First-principles data

According to a mean-field microkinetic model on rev-vdW-DF2 (worse than guessing on published processes), the RhAl film grown by thermal ALD from successive RhH(PF3)4, AlI3 and H2 exposures, in that order, on Al/Rh-terminated RhAl(110) (doses: 10 Pa for 2 s then 100 Pa for 10 s then 100 Pa for 10 s, with 5 s purges) (remark: this model missed its lab check; growth from the precursor alone may be false; no growth of RhAl, with solid AlF3 favoured; that may be false, as this functional puts deposition too far uphill; not yet steady) has a net Al growth per cycle (100 °C) of 0.0058 atoms/nm² and a net Rh growth per cycle (100 °C) of 0.0058 atoms/nm².
At the a mean-field microkinetic model on optB88-vdW//rev-vdW-DF2 (worse than guessing on published processes) level, thermal ALD of TiAl on Al-terminated γ-TiAl(110) using sequential pulses of TiF4, Al(CH3)3 and H2 (doses: 10 Pa for 2 s then 100 Pa for 10 s then 100 Pa for 10 s, with 5 s purges) (remark: this model missed its lab check; saturation is unsure, as dense layers rebuild the surface; no growth of TiAl, with solid TiC favoured; that may be false, as this functional puts deposition too far uphill) shows a net Al growth per cycle (200 °C) of 0.00 atoms/nm² and a net Ti growth per cycle (200 °C) of 0.00 atoms/nm².
At the a mean-field microkinetic model on optB88-vdW//rev-vdW-DF2 (worse than guessing on published processes) level, the thermal ALD cycle Ru(CO)5 → purge → Al(CH3)3 → purge → H2 → purge for RuAl on the Al-terminated (100) surface of RuAl (doses: 10 Pa for 2 s then 100 Pa for 10 s then 100 Pa for 10 s, with 5 s purges) (remark: this model missed its lab check; growth from the precursor alone may be false; the model has no sink for the precursor's carbon, so any that stays limits growth; no growth of RuAl, with solid Al2O3 favoured; that may be false, as this functional puts deposition too far uphill; not yet steady) shows a net Al growth per cycle (300 °C) of 0.032 atoms/nm² and a net Ru growth per cycle (300 °C) of 0.00 atoms/nm².
At the a mean-field microkinetic model on r2SCAN+rVV10//rev-vdW-DF2 (worse than guessing on published processes) level, thermal AB-cycle ALD of IrAl (A = Ir(CH2CHCH2)3, B = Al(CH3)3) on Al/Ir-terminated IrAl(110) (doses: 10 Pa for 2 s then 100 Pa for 10 s, with 5 s purges) (remark: this model missed its lab check; the model has no sink for the precursor's carbon, so any that stays limits growth; no growth of IrAl, with solid C favoured; that may be false, as this functional puts deposition too far uphill) shows a net Al growth per cycle (100 °C) of 0.00 atoms/nm², a net Ir growth per cycle (100 °C) of 0.00 atoms/nm², a net Al growth per cycle (200 °C) of 0.00 atoms/nm² and a net Ir growth per cycle (200 °C) of 0.00 atoms/nm².
At the a mean-field microkinetic model on optB88-vdW//rev-vdW-DF2 (worse than guessing on published processes) level, thermal atomic layer deposition of Al3Sc by sequential pulses of ScCl3 and AlH3(N(CH3)3) on the Al/Sc-terminated Al3Sc(111) surface (doses: 10 Pa for 2 s then 100 Pa for 10 s, with 5 s purges) (remark: this model missed its lab check; some by-products' volatility is assumed; saturation is unsure, as dense layers rebuild the surface; the cycles deposit an excess of the co-reactant's metal, off the film's composition, with solid AlN favoured; the amount may depend on the film's assumed reach; the co-reactant alone keeps depositing its own metal) shows a net Al growth per cycle (400 °C) of 120 atoms/nm² and a net Sc growth per cycle (400 °C) of 4.8 atoms/nm².
At the a mean-field microkinetic model on optB88-vdW//rev-vdW-DF2 (worse than guessing on published processes) level, thermal ALD of NiAl on Al/Ni-terminated NiAl(110) from Ni(CH2CHCH2)Cp, then AlH3(N(CH3)3) (doses: 10 Pa for 2 s then 100 Pa for 10 s, with 5 s purges) (remark: this model missed its lab check; the model has no sink for the precursor's carbon, so any that stays limits growth; the cycles deposit an excess of the co-reactant's metal, off the film's composition, with solid Al4C3 favoured; the co-reactant alone keeps depositing its own metal) shows a net Al growth per cycle (200 °C) of 1.3e+07 atoms/nm² and a net Ni growth per cycle (200 °C) of 0.17 atoms/nm².
At the a mean-field microkinetic model on optB88-vdW//rev-vdW-DF2 (worse than guessing on published processes) level, thermal ALD of Al3Ti on Al-terminated Al3Ti(110) from Ti(CH3CH(CH3)O)4, then AlI3, then H2 (doses: 10 Pa for 2 s then 100 Pa for 10 s then 100 Pa for 10 s, with 5 s purges) (remark: this model missed its lab check; the model has no sink for the precursor's carbon, so any that stays limits growth; saturation is unsure, as dense layers rebuild the surface; etching, with solid Al2O3 favoured; that may be false, as this functional puts deposition too far uphill; the amount may depend on the film's assumed reach) shows a net Al growth per cycle (300 °C) of -7.7 atoms/nm² and a net Ti growth per cycle (300 °C) of -2.6 atoms/nm².
At the a mean-field microkinetic model on optB88-vdW//rev-vdW-DF2 (worse than guessing on published processes) level, thermal ALD of CuAl2 on Al-terminated θ-CuAl2(001) from [Cu(Me-amd)]2, then Al(CH3)3 (doses: 10 Pa for 2 s then 100 Pa for 10 s, with 5 s purges, Me-amd: N,N'-dimethylacetamidinate) (remark: this model missed its lab check; growth from the precursor alone may be false; the precursor already loosens a ligand as it lands; the model has no sink for the precursor's carbon, so any that stays limits growth; saturation is unsure, as dense layers rebuild the surface; no growth of CuAl2, with solid AlN favoured; that may be false, as this functional puts deposition too far uphill) shows a net Al growth per cycle (100 °C) of 0.00 atoms/nm² and a net Cu growth per cycle (100 °C) of 0.00 atoms/nm².
According to a mean-field microkinetic model on rev-vdW-DF2 (worse than guessing on published processes), thermal AB-cycle ALD of CoAl (A = CoCl2, B = Al(C2H5)3) on Al/Co-terminated CoAl(110) (doses: 10 Pa for 2 s then 100 Pa for 10 s, with 5 s purges) (remark: this model missed its lab check; growth from the precursor alone may be false; by-products leave only because the model's crowding weakens their binding; unlimited, CVD-like growth from an endless supply of gas, off the film's composition, with solid C favoured; the amount may depend on the film's assumed reach; the co-reactant alone keeps depositing its own metal) has a net Al growth per cycle (400 °C) of 270 atoms/nm² and a net Co growth per cycle (400 °C) of 55 atoms/nm².
According to a mean-field microkinetic model on rev-vdW-DF2 (worse than guessing on published processes), thermal ALD of Al3Ta on Al-terminated Al3Ta(110) from TaCp(CO)4, then Al(N(CH3)2)3, then H2 (doses: 10 Pa for 2 s then 100 Pa for 10 s then 100 Pa for 10 s, with 5 s purges) (remark: this model missed its lab check; the model has no sink for the precursor's carbon, so any that stays limits growth; no growth of Al3Ta, with solid C favoured; that may be false, as this functional puts deposition too far uphill) has a net Al growth per cycle (100 °C) of 0.00 atoms/nm² and a net Ta growth per cycle (100 °C) of 0.00 atoms/nm².